At the binary-encounter-Bethe (BEB) theory on Hartree-Fock orbitals with an ωB97M-V threshold level, gaseous ReO2Cl (name: chlorodioxorhenium) (remark: not checked against measurements; Hartree-Fock's electronic state may differ from DFT's) shows a Maxwell-averaged electron ionisation rate coefficient ⟨σv⟩ at T_e = 2 eV of 1.2e-16 m³/s, a Maxwell-averaged electron ionisation rate coefficient ⟨σv⟩ at T_e = 3 eV of 1.2e-15 m³/s, a Maxwell-averaged electron ionisation rate coefficient ⟨σv⟩ at T_e = 5 eV of 8.8e-15 m³/s and a Maxwell-averaged electron ionisation rate coefficient ⟨σv⟩ at T_e = 10 eV of 5.3e-14 m³/s.
According to binary-encounter-Bethe (BEB) theory on Hartree-Fock orbitals with an ωB97M-V threshold, gaseous OsF6 (name: osmium hexafluoride) (remark: not checked against measurements; its ionization threshold is unsure; Hartree-Fock's electronic state may differ from DFT's) has a Maxwell-averaged electron ionisation rate coefficient ⟨σv⟩ at T_e = 2 eV of 1.3e-17 m³/s, a Maxwell-averaged electron ionisation rate coefficient ⟨σv⟩ at T_e = 3 eV of 2.1e-16 m³/s, a Maxwell-averaged electron ionisation rate coefficient ⟨σv⟩ at T_e = 5 eV of 2.8e-15 m³/s and a Maxwell-averaged electron ionisation rate coefficient ⟨σv⟩ at T_e = 10 eV of 2.8e-14 m³/s.
At the binary-encounter-Bethe (BEB) theory on Hartree-Fock orbitals with an ωB97M-V threshold level, gaseous CuCp (name: (cyclopentadienyl)copper) (remark: not checked against measurements; Hartree-Fock's electronic state may differ from DFT's) shows a Maxwell-averaged electron ionisation rate coefficient ⟨σv⟩ at T_e = 2 eV of 9.4e-16 m³/s, a Maxwell-averaged electron ionisation rate coefficient ⟨σv⟩ at T_e = 3 eV of 4.9e-15 m³/s, a Maxwell-averaged electron ionisation rate coefficient ⟨σv⟩ at T_e = 5 eV of 2.3e-14 m³/s and a Maxwell-averaged electron ionisation rate coefficient ⟨σv⟩ at T_e = 10 eV of 9.6e-14 m³/s.
According to binary-encounter-Bethe (BEB) theory on Hartree-Fock orbitals with an ωB97M-V threshold, gaseous ReBr4 (name: rhenium tetrabromide) (remark: not checked against measurements; Hartree-Fock's electronic state may differ from DFT's) has a Maxwell-averaged electron ionisation rate coefficient ⟨σv⟩ at T_e = 2 eV of 5e-16 m³/s, a Maxwell-averaged electron ionisation rate coefficient ⟨σv⟩ at T_e = 3 eV of 4.3e-15 m³/s, a Maxwell-averaged electron ionisation rate coefficient ⟨σv⟩ at T_e = 5 eV of 2.8e-14 m³/s and a Maxwell-averaged electron ionisation rate coefficient ⟨σv⟩ at T_e = 10 eV of 1.4e-13 m³/s.